{"formula": "zinc-blende SiGe", "sg": "F-43m", "case": "vacancy of Si next to interstitial F, an ordered alloy, net spin 2 μB at charge -1 and 1 μB at charge -2", "xc": "DD-r²SCAN", "remark": "the same atoms are lower as another defect; the spin is unsure", "generalised configuration coordinate offset ΔQ between the -1 and -2 charge states [amu^½ Å]": 2.55, "max. atomic displacement, -1/-2 [angstrom]": 0.26}
{"formula": "diamond cubic silicon", "case": "Ge at an interstitial site (Geᵢ), net spin 0 μB at charge 0 and 1 μB at charge -1", "xc": "r2SCAN", "remark": "one charge would lose its carrier to a band", "generalised configuration coordinate offset ΔQ between the 0 and -1 charge states [amu^½ Å]": 1.11, "max. atomic displacement, 0/-1 [angstrom]": 0.07}